DFT results

formula & space group & functional & remark & E$_{form}$ [eV per atom] \\
\hline
PdInSb4 & P4/mmm & HSE06 & doubtful: it includes the strain energy of another functional's geometry & -0.06 \\